DFT results

InAl₃P₄ [P4̄3m] by PBEsol → density 3.083 g/cm³, mean distance to the nearest neighbour 2.393 Å, lattice constant a 5.563 Å, mean distance from In to its 4 nearest neighbours 2.512 Å, mean distance from Al to its 4 nearest neighbours 2.376 Å
ZnO [F4̄3m], +2.4% biaxial strain parallel to (001) by PBEsol → density 5.660 g/cm³, mean distance to the nearest neighbour 1.981 Å, shortest distance from Zn to its first shell of neighbours 1.981 Å, longest distance from Zn to its first shell of neighbours 1.981 Å, strain normal to the (001) plane -3.849 % [lab value: unstrained ZnO (hexagonal (6mm), P63mc): density = 5.68 g/cm³ (single crystal)]
TiTaC₂ [P4/nmm], superlattice period 2 + 2 by PBEsol → density 10.01 g/cm³, mean distance to the nearest neighbour 2.134 Å, lattice constant a 3.097 Å, lattice constant c 8.743 Å, mean distance from Ta to its 6 nearest neighbours 2.196 Å, mean distance from Ti to its 6 nearest neighbours 2.182 Å
Sc₄Se₃S [Pm3̄m] by PBEsol → density 4.908 g/cm³, mean distance to the nearest neighbour 2.667 Å, lattice constant a 5.335 Å, mean distance from S to its 6 nearest neighbours 2.667 Å, mean distance from Se to its 6 nearest neighbours 2.667 Å